First-principles data

| Compound | Case | Functional | Remark | Result |
|---|---|---|---|---|
| a free-standing (100) film of 2 cation layers cut from cubic (Fm-3m) ZrO2 | bare, held to its symmetry | HSE06 on r2SCAN+rVV10 geometries | not checked against measurements; keeps its phase only while its symmetry is held | surface energy per unit area (mean of both faces) 2.78 J/m²; total energy relative to the bulk m-phase (P21/c) 2407.2 meV per cation; absolute electrostatic potential energy difference between the vacuum regions on either side of the slab 0.00 eV |
| a free-standing (110) film of 8 cation layers cut from tetragonal (P42/nmc) HfO2 | indexed on a 3.6 × 3.6 × 5.2 Å cell, in-plane lattice relaxed, with areas as cut, bare | HSE06 on r2SCAN+rVV10 geometries | not checked against measurements | surface energy per unit area (mean of both faces) 1.65 J/m²; total energy relative to the bulk m-phase (P21/c) 489.2 meV per cation; total energy of the corresponding bulk phase relative to the bulk m-phase (P21/c) 154.7 meV per cation; absolute electrostatic potential energy difference between the vacuum regions on either side of the slab 0.02 eV |
| a free-standing (100) film of 5 cation layers cut from tetragonal (P42/nmc) Hf0.5Zr0.5O2 | indexed on a 3.6 × 3.6 × 5.2 Å cell, Hf and Zr in alternate planes, bare | PBEsol on r2SCAN+rVV10 geometries | not checked against measurements | surface energy per unit area (mean of both faces) 1.55 J/m²; total energy relative to the bulk m-phase (P21/c) 823.3 meV per cation; total energy of the corresponding bulk phase relative to the bulk m-phase (P21/c) 106.7 meV per cation; absolute electrostatic potential energy difference between the vacuum regions on either side of the slab 0.00 eV |